According to DFT-HSE06, AuInS2 (space group I-42d) has a computed smallest direct gap of 0.327 eV.

At the DFT-r2SCAN level, alpha-TiAu (+3% equibiaxial strain in (110), other strain components zero) shows a density of states within about 0.2 eV of the Fermi level of 0.534 states/eV per atom, a mean Fermi velocity of 4.053 10⁵ m/s, an energy relative to the unstrained cell of 30.66 meV/atom and a mean in-plane stress, positive in tension of 9.292 GPa.

According to DFT-r2SCAN, ZrTe₂ (space group #194) (remark: doubtful: it includes the strain energy of another functional's geometry) has an energy relative to the R-3m structure of 107.2 meV/atom.

At the DFT-r2SCAN level, ZnMn₂CrO₆ (space group #146) (+1.5% biaxial strain parallel to (0001)) shows a volume of 9.9 Å³/atom.

According to GW (G0W0 from HSE06), ScNbF8 (space group Amm2) has a computed band gap of 8.53 eV.

At the DFT-PBEsol level, Ti₃Ag₃Au (space group #63) (Cmcm ordering, 44% unlike pairs) shows a volume of 16.4 Å³/atom.

At the DFT-r2SCAN level, Cs₄Pb₄I₃Cl₉ (space group #6) (+3% equibiaxial strain in (100), other strain components zero) shows a hole mass (harmonic mean over directions) of 2.005 m_e, an energy relative to the unstrained cell of 5.577 meV/atom and a mean in-plane stress, positive in tension of 0.852 GPa.

At the PET-MAD-S 1.6 (machine-learned potential) level, HgBe₄S₃Se₂ (space group #44) shows a volume of 17.5 Å³/atom.